crystal  space group  case  method  result
TiZr<sub>2</sub>GeO<sub>8</sub>  Cm  20 GPa  PBEsol  direction-averaged hole mass m<sub>h</sub> (harmonic mean) 3.137 m_0
palladium nickel germanide PdNi<sub>3</sub>Ge<sub>4</sub>  Pm  uniaxial strain ∥ [001]: -1.5%  SevenNet-0 (machine-learned potential)  V/N 14 A^3/atom
cubic AlCs<sub>3</sub>F<sub>6</sub>  -  -  RPBE  effective mass of electrons 0.45 m_0
silver lead arsenide AgPbAs  P4<sub>2</sub>/mmc  -  SevenNet-l3i5 (machine-learned potential)  softest optical mode frequency at q = 0 (negative if unstable) -54.23 cm^-1